Computed values

GGA-PBE run on ZnBaSe₂ [P3m1, No. 156], P = 1 GPa finished: V/N = 33.4 Å³ per atom